Simulation summary

With DFT-PBE, we obtain for Al2AsBi in #115 a volume of 28.0 A^3/atom.
Calculations on Ti2MoRu in #123 with MACE-MPA-0 (machine-learned potential) (remark: without LO-TO splitting) yield an ω_max(Γ) of 279 cm⁻¹.
Calculations on Li3Fe3MnO8 in #166 with PBE+U yield a maximum local spin moment of 4.280 μ_B.
With optB88-vdW, we obtain for CoNi2Cu in P2/m a net spin moment of 0.65 μ_B/atom.
With GLLB-SC, we obtain for an atomically thin sheet of GaS (gallium monosulfide) a calculated energy band gap of 3.85 eV.
With HSEsol, we obtain for InGaAlAs3 in Imm2 a calculated lowest direct band-gap energy E_dir of 1.010 eV.
With DFT-r2SCAN, we obtain for ScMn2 in #194 a density of states within about 0.4 eV of the Fermi energy of 1.000 states/eV per atom.
Calculations on Ni3Ag4 in I4/mmm (on the lattice of Ni3Cu4) with DFT-PBEsol yield a density of states within about 0.2 eV of the Fermi energy of 0.733 states/eV per atom, a spin polarisation near the Fermi level of -41.05 % and a maximum local spin moment of 0.306 μ_B.